DFT results

| formula | space group | method | remark | net magnetization [μ_B/atom] |
|---|---|---|---|---|
| NbS2Br2 | C2/m | DFT (r2SCAN) | - | 0.0 |
| F12Na2Ni2Rb3 | Cm | r²SCAN+U | the magnetic order is undecided | 0.1 |